Simulation summary

Within DFT-PBEsol, a vanadium-for-Ta substitution (site 2 of 2) in orthorhombic tantalum(V) nitride (substitution level 1/18) is found to have a substitution energy E_sub of 1.51 eV.
A Mo_W center in VWCr2 in P4/mmm (substitution level 1/8) was studied in DFT (LDA) (remark: doubtful: it includes the strain energy of another functional's geometry), where its substitution energy E_sub equals 0.05 eV.
A Te_Se center (site 3 of 4) in Cd2ZnSSe2 in Pm (substitution level 1/8) was studied in r²SCAN+D3(BJ)+SOC (remark: doubtful: it includes the strain energy of another functional's geometry), where its substitution energy E_sub equals 0.68 eV.
An Au_W center in W2C (tungsten semicarbide) in P-31m (substitution level 1/18) was studied in N12, where its substitution energy E_sub equals 2.98 eV.
Within MS-B86bl, an As_N center (next to 3 Ga and 1 In) in ordered In0.5Ga0.375Al0.125N in Cmm2 (substitution level 1/16) (remark: doubtful: it includes the strain energy of another functional's geometry) is found to have a substitution energy E_sub of 1.58 eV.
A P_S center (6-fold site) in Mg6ZrS8 in I4/mmm (substitution level 1/16) was studied in PET-OMat-S (machine-learned potential), where its substitution energy E_sub equals 2.91 eV.
Zr substituting for Zn in ZnCN2 in C2 (1 in 8) was studied in DFT-PBEsol (remark: doubtful: the cell isn't fully relaxed), where its substitution energy E_sub equals -0.62 eV.
An Ag_Ti center in TiS2 (titanium(IV) sulfide) in I4_1/amd (substitution level 1/8) was studied in vdW-DF-cx (remark: doubtful: it includes the strain energy of another functional's geometry), where its substitution energy E_sub equals 5.58 eV.
A Cu_Co center (12-fold site) in Ti4Co7Ge3Si3 in R3m (substitution level 1/14) was studied in hybrid DFT (HSE06) (remark: doubtful: the cells may differ in a second way, such as a distortion that only some of them made, so their differences needn't come from the stated change), where its substitution energy E_sub equals 0.61 eV.
An Al_Zn center in Cd2ZnS3 in P6_3mc (substitution level 1/6) was studied in MACE-MPA-0 (machine-learned potential), where its substitution energy E_sub equals -0.18 eV.
Within AM05, an As_Ga center in MgPt5Ga in P4/mmm (substitution level 1/4) (remark: doubtful: it includes the strain energy of another functional's geometry) is found to have a substitution energy E_sub of -0.24 eV.
An Al_Ga center in LiZn2GaSe4 in I-42m (substitution level 1/4) was studied in DFT-PBEsol, where its substitution energy E_sub equals -0.67 eV.